MACE-MPA-0 (machine-learned potential) run on ordered In0.5Ga0.5Sb [No. 156] finished: lowest optical phonon at the zone centre (negative if imaginary) = 42.86 cm⁻¹
EAM (force field) run on TiW6 [C2/m] finished: lowest optical phonon at the zone centre (negative if imaginary) = 84.68 cm⁻¹